## pristine β-Si3N4(0001), O atom (bonded to C, and to Si of the surface; O-C 1.34 Å, O-surface Si 1.65 Å) of intact adsorbed dicobalt hexacarbonyl tert-butylacetylene, coverage 0.67 per nm²
r2SCAN+rVV10 results
remark: the surface is metastable, as it has a lower form; partly dissociated, with a bond stretched by over 18%; at best metastable, as a reacted form is lower; a bond of the surface opens
vertical distance above the highest heavy atom of the adsorbate-free surface: 0.9 Å

## bare Pd(111) surface, O atom (bonded to C; O-C 1.14 Å; one of 3 alike) of intact adsorbed Mo(CO)6, coverage 0.95 per nm²
r2SCAN+rVV10 results
remark: at best metastable, as a reacted form is lower
vertical distance above the highest heavy atom of the adsorbate-free surface: 4.8 Å

## bare AlN(10-10), Cl atom (in Cl3Si; bonded to Si; Cl-Si 2.02 Å; one of 2 alike) of the adsorbed product of the step Si2Cl6 → SiCl3* + SiCl3* (SiCl3 = trichlorosilyl), coverage 1.08 per nm²
r2SCAN+rVV10 results
remark: the product may have lower forms
vertical distance above the highest heavy atom of the adsorbate-free surface: 2.9 Å

## clean (10-10) surface of wurtzite ZnO, F atom (in F5Mo; bonded to Mo, and to Zn of the surface; F-Mo 2.09 Å, F-surface Zn 1.94 Å) of reacted MoF6 (split into F5MoO (with O from the slab, on Zn) and F (on Zn)), coverage 0.75 per nm²
r2SCAN+rVV10 results
remark: other products may be lower
vertical distance above the highest heavy atom of the adsorbate-free surface: 1.7 Å